DFT results

* Ce2CdO2Se2 [P42/nmc]: r2SCAN+U and HSE06 strongest infrared line 242 cm-1, strongest infrared line's intensity 1777 km/mol, total infrared intensity 5622 km/mol, highest polar longitudinal frequency 538 cm-1
* CaP2S6 [C2/c, monoclinic]: r²SCAN strongest infrared line 627 cm-1, strongest infrared line's intensity 670 km/mol, total infrared intensity 3835 km/mol, highest polar longitudinal frequency 660 cm-1
* LiOH·H2O [C2/m, monoclinic]: r2SCAN+rVV10 and r2SCAN strongest infrared line 3001 cm-1, strongest infrared line's intensity 2477 km/mol, total infrared intensity 5674 km/mol, highest polar longitudinal frequency 3736 cm-1
* Ca6Co(CN2)2N3 [P2_12_12, orthorhombic]: r2SCAN and PBEsol+U strongest infrared line 2035 cm-1, strongest infrared line's intensity 2777 km/mol, total infrared intensity 13052 km/mol, highest polar longitudinal frequency 2093 cm-1
* Cu2ZnO3 [Pmmn, orthorhombic]: r2SCAN and HSE06 strongest infrared line 478 cm-1, strongest infrared line's intensity 1073 km/mol, total infrared intensity 2996 km/mol, highest polar longitudinal frequency 648 cm-1
* Y3Cu3Sb4 [I-43d, cubic]: r²SCAN strongest infrared line 149 cm-1, strongest infrared line's intensity 1301 km/mol, total infrared intensity 1791 km/mol, highest polar longitudinal frequency 204 cm-1
* BaSn2O3 [Cmcm]: r²SCAN strongest infrared line 591 cm-1, strongest infrared line's intensity 1302 km/mol, total infrared intensity 4589 km/mol, highest polar longitudinal frequency 679 cm-1
* Ba2TeSe5 [Cm, monoclinic]: r2SCAN+rVV10 and r2SCAN strongest infrared line 124 cm-1, strongest infrared line's intensity 201 km/mol, total infrared intensity 887 km/mol, highest polar longitudinal frequency 226 cm-1
* Be2GeSiP4 [I-4]: r²SCAN strongest infrared line 579 cm-1, strongest infrared line's intensity 961 km/mol, total infrared intensity 2219 km/mol, highest polar longitudinal frequency 617 cm-1
* vacancy-ordered double perovskite Cs2WCl6 [Fm-3m]: r2SCAN+U+rVV10 and HSE06 strongest infrared line 297 cm-1, strongest infrared line's intensity 652 km/mol, total infrared intensity 920 km/mol, highest polar longitudinal frequency 321 cm-1
* Cs2TeOF4 [Cmcm, orthorhombic]: r²SCAN strongest infrared line 343 cm-1, strongest infrared line's intensity 686 km/mol, total infrared intensity 2065 km/mol, highest polar longitudinal frequency 853 cm-1
* MgZn3Se4 [P-43m, cubic]: r²SCAN strongest infrared line 198 cm-1, strongest infrared line's intensity 582 km/mol, total infrared intensity 1623 km/mol, highest polar longitudinal frequency 319 cm-1
* zinc aluminum telluride [P-42m, tetragonal]: r2SCAN+rVV10 and r2SCAN strongest infrared line 269 cm-1, strongest infrared line's intensity 995 km/mol, total infrared intensity 1746 km/mol, highest polar longitudinal frequency 374 cm-1
* Y2AgF7 [R-3m, rhombohedral]: r²SCAN strongest infrared line 264 cm-1, strongest infrared line's intensity 1144 km/mol, total infrared intensity 2967 km/mol, highest polar longitudinal frequency 575 cm-1
* CaScSi3O8(OH) [P-1]: r²SCAN strongest infrared line 2929 cm-1, strongest infrared line's intensity 3007 km/mol, total infrared intensity 14443 km/mol, highest polar longitudinal frequency 2982 cm-1
* K2In2B2P4O16(OH)2 [P-1, triclinic]: r²SCAN strongest infrared line 1085 cm-1, strongest infrared line's intensity 2942 km/mol, total infrared intensity 21526 km/mol, highest polar longitudinal frequency 3729 cm-1
* Zn4MnTe5 [Cm]: r2SCAN+rVV10 and PBEsol+U strongest infrared line 178 cm-1, strongest infrared line's intensity 263 km/mol, total infrared intensity 1329 km/mol, highest polar longitudinal frequency 214 cm-1
* BaTbAgS3 [C2/m]: r2SCAN+rVV10 and r2SCAN strongest infrared line 176 cm-1, strongest infrared line's intensity 529 km/mol, total infrared intensity 2361 km/mol, highest polar longitudinal frequency 303 cm-1
* Y2Ag2Te3Se [Cm, monoclinic]: r2SCAN+rVV10 and r2SCAN strongest infrared line 141 cm-1, strongest infrared line's intensity 464 km/mol, total infrared intensity 2135 km/mol, highest polar longitudinal frequency 214 cm-1
* Ca2N2S [C2/c, monoclinic]: r2SCAN and HSE06 strongest infrared line 246 cm-1, strongest infrared line's intensity 609 km/mol, total infrared intensity 2090 km/mol, highest polar longitudinal frequency 442 cm-1
* PtP2O6 [Pmna, orthorhombic]: r²SCAN strongest infrared line 1022 cm-1, strongest infrared line's intensity 2601 km/mol, total infrared intensity 7159 km/mol, highest polar longitudinal frequency 1285 cm-1
* copper(II) oxysulfate [C2/m, monoclinic]: r2SCAN and HSE06 strongest infrared line 984 cm-1, strongest infrared line's intensity 1217 km/mol, total infrared intensity 5421 km/mol, highest polar longitudinal frequency 1279 cm-1
* KMg(NH)(NH2) [Pnma]: r²SCAN strongest infrared line 497 cm-1, strongest infrared line's intensity 477 km/mol, total infrared intensity 2075 km/mol, highest polar longitudinal frequency 3511 cm-1
* NaVO(PO4) [Pnma]: r2SCAN+U and HSE06 strongest infrared line 973 cm-1, strongest infrared line's intensity 1864 km/mol, total infrared intensity 8302 km/mol, highest polar longitudinal frequency 1179 cm-1